Simulation summary

Compound & Symmetry & Functional & Result \\
\hline
Rb$_{2}$CdF$_{4}$ & I4/mmm & PBEsol & stiffness matrix element C13 25.93 GPa; stiffness matrix element C33 73.86 GPa; stiffness matrix element C44 12.57 GPa; ν$_{H}$ 0.322; v$_{L}$ (polycrystal) 3.772 km s⁻¹; v$_{t}$ (polycrystal) 1.932 km s⁻¹ \\
Ni$_{5}$Al$_{3}$ & Cmmm & rMS-RPBEl & density of electronic states g(E) within roughly 0.2 eV on either side of the Fermi level 0.477 states/eV per atom \\